the gas-phase reaction ZnCpMe → ZnMe + Cp; a collision-limit estimate on ωB97M(2)//PBE0-D3(BJ) (remark: not checked against measurements); upper bound on log10(k∞/s⁻¹) at 200 °C: -16.0; upper bound on log10(k∞/s⁻¹) at 300 °C: -9.8; upper bound on log10(k∞/s⁻¹) at 400 °C: -5.5
the gas-phase reaction Ga(C5Me5) → Ga + C5Me5; a collision-limit estimate on CCSD(T)//PBE0-D3(BJ) (remark: not checked against measurements); upper bound on log10(k∞/s⁻¹) at 200 °C: -19.7; upper bound on log10(k∞/s⁻¹) at 300 °C: -13.3; upper bound on log10(k∞/s⁻¹) at 400 °C: -8.8
the gas-phase reaction AlMeCl2(AsH3) → AlMeCl2 + AsH3; a collision-limit estimate on ωB97M-V//PBE0-D3(BJ) (remark: not checked against measurements); upper bound on log10(k∞/s⁻¹) at 200 °C: 12.5
the gas-phase reaction GaCl2(O2CH) → GaCl2 + O2CH; a collision-limit estimate on CCSD(T)//PBE0-D3(BJ) (remark: not checked against measurements; a large T1 diagnostic; the program warned about an electronic state); upper bound on log10(k∞/s⁻¹) at 200 °C: -30.7; upper bound on log10(k∞/s⁻¹) at 300 °C: -22.0; upper bound on log10(k∞/s⁻¹) at 400 °C: -15.8